First-principles data

ZrS2 (zirconium disulfide) (P-3m1, No. 164), biaxially strained by -1.5% in the (0001) plane, cell otherwise fixed by DFT-LDA -> hole mass (harmonic mean over directions) 0.528 m_e